At the harmonic transition-state theory on r²SCAN+rVV10//rev-vdW-DF2 level, the reaction CH2CHO* → CHCHO* + H* on W(110) (remark: the same calculation in rev-vdW-DF2 missed its lab check on barriers) shows a base-10 logarithm of the forward reaction rate constant in s⁻¹ at 200 °C of 9.6, a base-10 logarithm of the forward reaction rate constant in s⁻¹ at 300 °C of 10.2, a base-10 logarithm of the forward reaction rate constant in s⁻¹ at 400 °C of 10.6 and a log₁₀(k_−1/s⁻¹), reverse step, per site with θ = 1 for each reacting adsorbate, T = 300 °C of 3.0.
According to harmonic transition-state theory on r²SCAN+rVV10//rev-vdW-DF2, dissociation of adsorbed HCO into CH* and O* on Si-terminated C54 TiSi2(111) (remark: the same calculation in rev-vdW-DF2 missed its lab check on barriers; the surface itself rearranges; no saddle, as the path falls straight to the products) has a base-10 logarithm of the forward reaction rate constant in s⁻¹ at 200 °C of 9.1, a base-10 logarithm of the forward reaction rate constant in s⁻¹ at 300 °C of 9.8, a base-10 logarithm of the forward reaction rate constant in s⁻¹ at 400 °C of 10.3 and a log₁₀(k_−1/s⁻¹), reverse step, per site with θ = 1 for each reacting adsorbate, T = 300 °C of -3.2.